compound & case & theory & remark & result \\
\hline
LaF$_3$ (0001) surface & ligand transfer F* + SiHCl(CH3)2 → Cl* + SiHF(CH3)2, which hands Cl to a top La atom (originally bonded to 9 F), A = 1.33 nm² per surface cell & RPBE//r2SCAN+rVV10 & not checked against measurements & energy of adsorption before the reaction step (negative if bound) 0.36 eV; energy of reaction between the separated reactants and the separated products -0.18 eV; reaction energy from the separated reactants to the adsorbed products, before desorption 0.88 eV \\
the gas-phase oxidative addition Mo(CO)5 + SiH2Cl2 → Mo(SiH2Cl)Cl(CO)5 & - & PBE0-D3(BJ)//ωB97X-D3(BJ) & the same calculation in ωB97M-V missed its lab check on activation energies & Δ‡H at 298 K (singlet PES, referenced to separated reactants) 10.0 kJ/mol \\
homogeneous gas-phase silylation step BCl$_3$ + Si$_2$H$_6$ → BCl$_2$SiH$_3$ + SiH$_3$Cl & - & ωB97M-V//ωB97X-D3(BJ) & not checked against measurements & enthalpy of reaction at 298 K 1.4 kJ/mol; free enthalpy of reaction Δ$_r$G at 100 °C and 1 bar -9.8 kJ/mol; free enthalpy of reaction Δ$_r$G at 200 °C and 1 bar -12.3 kJ/mol; free enthalpy of reaction Δ$_r$G at 300 °C and 1 bar -14.6 kJ/mol; free enthalpy of reaction Δ$_r$G at 400 °C and 1 bar -16.9 kJ/mol \\
methylated amorphous SiO$_2$ as a model for SiOCH, with 2.8 Si–CH$_3$ nm⁻² and 1.4 OH nm⁻² & dicarbonyl(cyclopentadienyl)(ethyl)ruthenium adsorbed on a full inhibitor layer of (dimethylamino)trimethylsilane (bound by SiMe3(NMe2) + H* → SiC3H9* + C2H7N; 0.7 per nm²), supercell area 1.45 nm², p$_{gas}$ = 10 Pa & transition-state theory on HSE06-D3(BJ)//r2SCAN+rVV10 & not checked against measurements; one patch of a glass that a learned potential made; the slab may have a lower form; with estimated vibrations & log10(equilibrium coverage) of the molecularly adsorbed species at 250 °C, as a fraction of sites and with reactions neglected -8.1 \\